{"compound": "Mn replacing Co at the Σ11 (113)[1-10] STGB in fluorite-structure CoSi2", "system": "lowest-energy site, one solute atom per 0.94 nm²", "method": "r²SCAN", "nearest Si neighbour distance from the Mn solute [angstrom]": 2.32, "nearest Co neighbour distance from the Mn solute [angstrom]": 2.64, "net atomic charge of the Mn solute (Bader) [e]": 0.22, "magnetic moment of the Mn solute (Hirshfeld) [Bohr magnetons]": 1.78, "manganese solute atomic volume from Voronoi analysis [Å3]": 11.8}